Simulation summary

When the (010) surface of VRuO3 in No. 2 (12.7 Å thick layer) is calculated with r²SCAN (remark: doubtful), the WF is 4.38 eV.
When a sheet of α-ZrNCl in Pmmn (2 layers) is calculated with rVV10, the electron effective mass m* is 0.37 m_e.
We ran HSE06 on CuAgHgSiSe2Te2 in No. 39 (remark: doubtful: it includes the strain energy of another functional's geometry) and found that its energy relative to the composition-weighted average of Cu2HgSiSe2Te2 and Ag2HgSiSe2Te2 in their Aem2 forms is -10.28 meV per atom.
When a substitutional Ge impurity at the Al site (next to 2 Co, 2 Ni and 4 Pt) in CoPt3Ni2Al6 in No. 12 (site fraction 1/12) is calculated with PET-OMat-S (machine-learned potential) (remark: not the ground state), the ΔE_sub is 1.66 eV.
When Rb2PbCd2Se4 in No. 12 is calculated with LDA (remark: doubtful: it includes the strain energy of another functional's geometry), the ΔEf is -0.77 eV per atom.
We ran r²SCAN on the (100) surface of MgHgSe2 in No. 33 (14.8 Å thick layer) and found that its theoretical band gap is 1.60 eV.
We ran PET-OMat-S (machine-learned potential) on ScMnS2 in No. 123 and found that its incompressibility is 88 GPa.
When AgSn4Sb5 in No. 139 is calculated with r²SCAN, the cell volume per atom is 27.8 A^3/atom.